BaCaHf2O6 (Amm2) by TPSS (remark: doubtful) => hole conductivity effective mass (directional harmonic mean) 1.707 m_e